DFT results

AM05 gives Al2GeSiO7 in Cm a theoretical largest energy gap near the Fermi level of 3.865 eV and a theoretical gap between the highest occupied and lowest unoccupied levels of 3.865 eV.

rev-vdW-DF2 predicts that a two-dimensional (2D) nanosheet of Pt3SSe5 in Cm (thickness of 2 layers) (remark: doubtful) has an ionization potential (IP) of 5.4 eV.

r2SCAN predicts that the (0001) surface of D019 YAl3 in P63/mmc (4.6 Å film) (remark: doubtful: it includes the strain energy of another functional's geometry) has a surface energy per unit area of 1.2 J m⁻².

WC predicts that a (10-10) thin film of MgO (slab thickness of about 12 Å) has an ionization potential (IP) of 5.1 eV.

PBEsol gives AlB2-type HfB2 in P6/mmm an a of 3.127 Å, a c lattice constant of 3.449 Å, a ρ_calc of 11.38 g cm⁻³, a ⟨dNN⟩ of 2.036 Å and an average distance from Hf to its 12 nearest neighbors of 2.496 Å. In the lab, it shows a = 3.142, c = 3.477 Å (AlB2 type) and a density of 11.2 g/cm³ (ceramic, bulk density).

PBE gives ordered W0.75Mo0.25 in R-3m (+1% biaxial strain in the (0001) plane ({111} of the parent cubic lattice)) an a of 9.084 Å and a c lattice constant of 2.727 Å.

PBE predicts that a two-dimensional (2D) nanosheet of ordered W0.5Mo0.5S2 in Pmma (layer number N = 1) has an E_vac − E_CBM of 4.0 eV.

r2SCAN gives a (110)-oriented surface of VCoSi in F-43m (thickness t = 15.3 Å) an E_vac − E_CBM of 4.4 eV.

PBEsol gives the (010) surface of MnCoP in Pnma (6.8 Å film) a ⟨dNN⟩ of 2.219 Å, a film thickness (nucleus to nucleus) of 5.225 Å and a minimum interatomic distance of 2.144 Å.

PBEsol predicts that a (010)-oriented surface of Mn2CoNiP2 in P21/m (thickness t = 5.1 Å) has a magnetization M of 1.0 μ_B/atom.

MACE-MPA-0 (machine-learned potential) gives a neutral O-site vacancy (VO) (site 7 of 8) in ordered Mg0.125Zn0.875O in P3m1 (48-atom cell, chemical potentials of the pure elements) a formation energy of 4.2 eV.

PET-OMat-S (machine-learned potential) predicts that a Ti dopant on an In site (TiIn) in ordered Al0.75In0.25N in Pm-3m (1 in every 4 substituted) has an energy of substitution of -4.9 eV.

LDA predicts that a neutral Be-site vacancy (VBe) (site 1 of 5) in Be5CdO6 in Cm (36 atoms/cell) has an average outward breathing displacement of the defect's nearest neighbours of 0.185 Å and a largest displacement of a host atom of 0.204 Å.

LDA predicts that a (111)-oriented surface of L12 MnNi3 in Pm-3m (thickness t = 4.1 Å) (remark: doubtful: it includes the strain energy of another functional's geometry) has a surface energy per unit area of 2.6 J m⁻².

PBEsol predicts that a (11-20)-oriented surface of CsLuS2 in P63/mmc (thickness t = 7.9 Å) has a surface energy per unit area of 0.5 J m⁻².

HSE06 predicts that a (11-20) film of In2PSb (about 9 Å thick ({110} on the underlying cubic axes), with As for the outermost Sb) has an E_vac − E_CBM of 3.8 eV.

SevenNet-l3i5 (machine-learned potential) gives a Ge dopant on a Pb site (GePb) in SiPb in P63mc (1 in every 18 substituted) an energy of substitution of -0.7 eV.

PET-MAD-S 1.6+D3(BJ) (machine-learned potential) gives the (11-20) surface of InGaP2 in P3m1 (4.0 Å film) a surface energy per unit area of 0.7 J m⁻².

PET-OMat-S (machine-learned potential) gives an In dopant on a Zn site (InZn) in Cd2ZnS2Se in P3m1 (1 in every 4 substituted) an energy of substitution of 0.7 eV.

PBEsol predicts that the (10-10) surface of 2H-SiC in P63mc (10.7 Å film, hydrogen-capped) has an ionization potential (IP) of 4.9 eV.

PBE predicts that a (100)-oriented surface of ordered Ta0.5Nb0.5N in Imm2 (thickness t = 4.4 Å) has a density of electronic states g(E) within roughly 0.2 eV on either side of the Fermi level of 0.881 states/eV per atom.

SevenNet-l3i5 (machine-learned potential) predicts that SrMgC2O6 in Pmc21 has a polycrystalline shear modulus in the Voigt-Reuss-Hill approximation of 23.42 GPa, an E_VRH of 62.40 GPa, a highest phonon frequency at q = 0 for the cell used in the calculation of 1590 cm-1, a Hill-averaged Poisson ratio of 0.332, a longitudinal sound velocity vl (polycrystalline) of 5.320 km/s and an aggregate shear-wave velocity VS of 2.669 km/s.

PBEsol gives ordered Ge0.5Sn1.5SiN4 in Pm (remark: doubtful: the cell and its end members may not have kept one structure) a GeSi5N8–GeSn5N8 mixing energy (Pm endmembers as reference) of 67.06 meV atom⁻¹.

r2SCAN gives Ca4BiSbO in Cmcm a directionally averaged hole effective mass (harmonic mean) of 0.264 m_0 and a Ca4Sb2O–Ca4Bi2O mixing energy (I4/mmm endmembers as reference) of 0.786 meV atom⁻¹.

PBE predicts that a (0001)-oriented surface of hexagonal TaSi2 (thickness t = 11.0 Å) has a vacuum work function of 4.2 eV. Measurements on TaSi2 (P6222) find a work function of 4.71 eV (298 K).

r2SCAN gives a neutral Si-site vacancy (VSi) (next to 1 Ge, 4 Si and 5 W) in ordered WGe0.75Si1.25 in Amm2 (24 atoms/cell) an average outward breathing displacement of the defect's nearest neighbours of -0.034 Å and a largest displacement of a host atom of 0.185 Å.

PBE predicts that In3AlSb4 in Pmm2 has a ρ_calc of 5.121 g cm⁻³, a ⟨dNN⟩ of 2.786 Å, an a of 4.615 Å, a cell length b of 9.236 Å, a c lattice constant of 6.531 Å and an average distance from Sb to its 4 nearest neighbors of 2.829 Å.

LAK gives a (010)-oriented surface of α-PbF2 in Pnma (thickness t = 3.9 Å) a theoretical minimum direct energy gap of 5.161 eV. Measurements on bulk PbF2 (CaF2 type, Fm-3m) find a band gap of 5.0 eV (approximate).

PBE+D3(BJ) gives a two-dimensional (2D) nanosheet of TiSnS4 in C2/m (thickness of 3 layers) an energy of cleavage of 0.4 J m⁻².

PBEsol gives cubic InN an a of 4.989 Å, a ρ_calc of 6.891 g cm⁻³, a ⟨dNN⟩ of 2.160 Å and an average distance from N to its 4 nearest neighbors of 2.160 Å. In the lab, it shows a = 4.98 Å (cubic, 300 K) and a density of 6.97 g/cm³ (cubic, X-ray).

LDA predicts that a two-dimensional (2D) nanosheet of ordered Sn0.5Ge0.5Se2 in P2/m (layer number N = 1) has an ionization potential (IP) of 6.0 eV.

PBE predicts that a neutral Be self-interstitial (Be_i) in LiBeP in P4/nmm (48-atom cell, chemical potentials of the pure elements) has a formation energy of 3.8 eV.